Simulation summary

otherwise clean Si(001)-2×1, reaction BH2* → BH* + H* (decomposition of an adsorbed fragment; the group's H moves to a surface Si atom that is three or more bonds from its site, and its B atom bonds to a surface Ge atom that is bonded to its site) at the two atoms of one dimer (Ge-BH2 and Ge-H), 2.36 nm² cell by r²SCAN+rVV10 (remark: not checked against measurements; a state with two lone dangling bonds may have a lower, spin-polarized form; the surface rearranged as it relaxed) => E_rxn 0.19 eV
Q³ α-cristobalite SiO2(101) surface (4.9 SiOH nm⁻²), band of the O-H stretch of weakly hydrogen-bonded OH bonded to Si (one mode per cell) at the reacting site before the step O-H* + Si(nPr)Cl3 → O-Si(nPr)Cl2* + HCl, 1.6 nm² per periodic cell by DFT-PBEsol (remark: such values missed their lab check in r2SCAN+rVV10) => harmonic wavenumber 3493 cm-1
amorphous Al2O3 on amorphous In3GaZn2O8, O atom (bonded to 1 Zn at 1.89 Å and 2 In at 2.02 to 2.03 Å; 7.1 Å into the amorphous In3GaZn2O8 from the interface) in a stack by r²SCAN ΔSCF on HSE06 geometries (remark: atoms' shifts narrowly missed their lab check; one small model of the interface) => O 1s XPS peak shift towards higher binding energy from the average position inside the amorphous In3GaZn2O8 -1.04 eV
tetragonal MoSi2 (molybdenum silicide) (I4/mmm, No. 139), (211) slab, outer planes as cut: Mo/Si/Si/Mo at depths of 0.0/0.5/0.9/1.4 Å, axes: 3.2 × 3.2 × 7.9 Å by optB88-vdW//rev-vdW-DF2 (remark: not checked against measurements) => E_surf (at mid-range chemical potentials) 2.89 J m-2
underdense amorphous InGaZnO4 of density 5.53 g/cm³, Zn atom (bonded to 4 O; 3.89 Å from the defect) at interstitial H (charge -1; as H on metal; nearest metals Zn at 1.6 Å, Zn at 1.7 Å, In at 3.2 Å, In at 3.4 Å and Zn at 3.4 Å) by DFT-r2SCAN (remark: such values missed their lab check; a learned potential made the glass; usually not the lowest form at this charge) => ⁶⁷Zn C_Q -27.0 MHz, electric field gradient asymmetry parameter 0.79
Ge-doped antipolar orthorhombic Pbca ZrO2 with 6.25% of the cation sites occupied by Ge, epitaxial constraint: polar phase (111), biaxial strain -3%, orientation of lowest energy for this phase, 1 SQS, Zr30Ge2O64 by r²SCAN+rVV10 => average Bader charge of Ge 2.52 e, average Bader charge of Zr 2.68 e, average Bader charge of O -1.34 e
cubic MgO (magnesium oxide) (Fm-3m, No. 225), Mg vacancy defect, charge +1, spin 3/2, about C2v symmetry, nucleus: O with 5 Mg at 2.05 to 2.09 Å, 3.03 Å from the atom with the most spin, mean of 2 alike by r²SCAN on HSE06 geometries (remark: HSE06, which gave the structure, may spread the hole too far) => CQ(¹⁷O) -2.13 MHz, spin density integrated over the atom's Voronoi cell 0.201 electrons
B at the Rh Σ3 (111)[1-10] symmetric tilt GB (fcc), optimal segregation site, A = 0.75 nm² per solute atom by DFT-r2SCAN => nearest Rh neighbour distance from the B solute 2.03 angstrom, Bader charge of solute B 0.31 e, B solute Voronoi volume 8.3 Å^3
3-layer stack of MoSi2N4 in AbBcBbA BcCaCcB AbBcBbA stacking, site order: bottom to top, uppercase = anion by rev-vdW-DF2 (remark: not checked against measurements) => out-of-plane distance between the interfacial atomic planes of layers 1 and 2 from the bottom 2.995 angstrom, out-of-plane distance between the interfacial atomic planes of layers 2 and 3 from the bottom 2.995 angstrom
an SnS-type monolayer of GeSe, at +4% strain along the zigzag axis with the other axis held, uniform polarization reversal at fixed lattice, s is the path length over all atoms by r²SCAN+rVV10 (remark: not checked against measurements) => energy at a distance of 0.2 Å along the path minus the initial energy 68.1 meV per 4-atom cell, energy at a distance of 0.39 Å along the path minus the initial energy 226.3 meV per 4-atom cell, energy at a distance of 0.64 Å along the path minus the initial energy 352.2 meV per 4-atom cell, energy at a distance of 0.94 Å along the path minus the initial energy 244.6 meV per 4-atom cell, energy at a distance of 1.17 Å along the path minus the initial energy 198.0 meV per 4-atom cell
amorphous In-Ga-Zn oxide (In:Ga:Zn = 1:1:4), Zn atom (bonded to 6 O; 3.35 Å from the defect) at an O vacancy holding one H (charge +1; as H on metal; the missing O was bonded to 1 In and 3 Zn; nearest metals Zn at 1.9 Å, Zn at 1.9 Å, Zn at 1.9 Å, In at 2.4 Å and Zn at 3.4 Å) by DFT-r2SCAN (remark: such values missed their lab check; a learned potential made the glass) => ⁶⁷Zn C_Q 14.9 MHz, electric field gradient asymmetry parameter 0.73
(2×2) phase of fcc-site O on Ir(111) at 1/4 ML coverage, F atom (bonded to B; one of 2 alike) of intact adsorbed BF3, θ = 0.98 nm⁻² by r²SCAN+rVV10 (remark: a bond of the surface opens) => bond length d(F-B) 1.35 angstrom, vertical distance above the highest heavy atom of the adsorbate-free surface 2.2 angstrom